First-principles data

| formula | space group | case | method | remark | result |
|---|---|---|---|---|---|
| Ti-Cu-Al compound Ti7CuAl6 | P2/m, no. 10 | - | r2SCAN+SOC | - | density of states within about 0.4 eV of the Fermi level 0.857 states/eV per atom |
| La-Rh-Sn compound LaRhSn2 | Cmcm, no. 63 | (100)-oriented surface, 4.5 Å film | HSE12s | doubtful: it includes the strain energy of another functional's geometry | surface energy 0.97 J/m² |
| lithium thiophosphate | I-42m, no. 121 | - | HSE06 | doubtful | electron effective mass 0.56 electron masses |
| NbNi5 | F-43m | neutral Ni vacancy (6-fold site), 24-atom cell | HSE06 | - | density of states within about 0.4 eV of the Fermi level 0.524 states/eV per atom |
| lithium nickel fluoride LiNiF3 | R-3, no. 148 | neutral nickel-site vacancy (site 2 of 2), 40-atom cell | PBEsol | - | computed widest gap near the Fermi level 0.979 eV; computed gap between filled and empty levels 0.000 eV |
| Mg-Pt-Ag compound Mg4Pt2Ag | R-3m, no. 166 | cadmium dopant on a silver site, 1 in 4 | LDA | - | density of states within about 0.4 eV of the Fermi level 0.344 states/eV per atom |
| lead cadmium sulfide Pb4CdS5 | Immm, no. 71 | - | HISS | - | electron effective mass 0.23 electron masses |
| lanthanum tin oxide La4Sn2O | I4/mmm, no. 139 | (100)-oriented surface, 4.8 Å film | HSE06 | - | work function 2.81 eV |
| HfRuPtSi2 | I-4m2 | (100) surface, 7.9 Å film | r²SCAN | - | mean distance to the nearest neighbour 2.418 Å; distance between the film's outermost nuclei 6.712 Å; shortest distance between two atoms 2.306 Å |
| Ir-Co-Al compound IrCo2Al3 | P4/mmm, no. 123 | manganese dopant on an iridium site, 1 in 4 | HSE06 | - | density of states within about 0.4 eV of the Fermi level 0.261 states/eV per atom; spin polarisation near the Fermi level -0.32 %; net spin moment of the cell 9.182 μB; largest spin moment on one atom 3.869 μB |
| La5Ru3Ga2 | I213 | Ge substituting for Ga, 1 in 8 | r²SCAN | - | lattice constant a 9.902 Å; mean distance from the doped site to its 3 nearest neighbours 2.622 Å; change in volume per atom -0.006 % |
| Hf2NbAg | P4/mmm | (110) surface, 7.1 Å film | PBEsol | - | work function 4.33 eV |
| lithium barium silver phosphide LiBa2AgP2 | P-6m2, no. 187 | - | SevenNet-0+D3(BJ) (machine-learned potential) | - | volume 25.2 Å³ per atom |
| Mo-Ru compound MoRu | C2, no. 5 | (100)-oriented surface, 3.5 Å film | vdW-DF-cx | - | density of states within about 0.2 eV of the Fermi level 1.171 states/eV per atom |
| La4Y2PSb5 | P-1 | - | r²SCAN | - | density of states within about 0.4 eV of the Fermi level 0.128 states/eV per atom; energy of mixing from La6PSb5 and Y6PSb5 in the C2/m structure 14.15 meV/atom |
| BaLa2RuO6 | R-3 | neutral H interstitial, 40-atom cell | PBEsol | - | net spin moment of the cell 7 μB; largest spin moment on one atom 1.130 μB |
| BaB6 | Pm-3m | Cl substituting for B, 2.08% Cl | r²SCAN | - | largest spin moment on one atom 0.000 μB |
| Sc3As2S | C2/m, no. 12 | - | PBEsol | - | volume 18.9 Å³ per atom |
| scandium silver rhodium germanide Sc3AgRh2Ge3 | Amm2, no. 38 | - | r2SCAN+SOC | doubtful: the cell and its end members may not have kept one structure | energy of mixing from ScRhGe and ScAgGe in the P-62m structure 30.53 meV/atom |
| V-Al compound V5Al4 | I4/mmm, no. 139 | (110)-oriented surface, 6.1 Å film | HISS | - | computed band gap 0.00 eV |
| BaNiGe | Cmce | (001) surface, 3.9 Å film | r²SCAN | - | ionization energy 4.28 eV |
| Ni-Al compound Ni5Al3 | Pbam, no. 55 | (100)-oriented surface, 9.9 Å film | BLYP | doubtful: it includes the strain energy of another functional's geometry | surface energy 1.64 J/m² |
| tetragonal barium titanate | P4mm, no. 99 | yttrium dopant on a barium site, 1 in 8 | AM05 | doubtful: it includes the strain energy of another functional's geometry | substitution energy -0.41 eV |
| (11-20)-oriented Ga4NP2Sb surface | P3m1, no. 156 | 3.8 Å film | SOGGA | - | electron affinity 3.56 eV |